Computed values

1. amorphous 1:3:6 indium-gallium-zinc oxide, O atom (of a hydroxyl; neighbours Ga at 1.88 Å (which has 4 O), Zn at 2.03 Å (4 O); H at 0.985 Å; 0.99 Å from the defect) at interstitial H (charge -1; as a hydroxyl; nearest metals Zn at 2.2 Å, Zn at 2.4 Å, Ga at 2.4 Å, Zn at 2.7 Å and Zn at 2.8 Å): HSE06 on r2SCAN geometries (remark: such values missed their lab check; a learned potential made the glass; metals trap two of the electrons, and in HSE06 such forms are almost never as stable as charge +1; includes a lasting rearrangement of the glass) NQCC C_Q for ¹⁷O -5.53 MHz, asymmetry parameter of the nuclear quadrupole interaction 0.52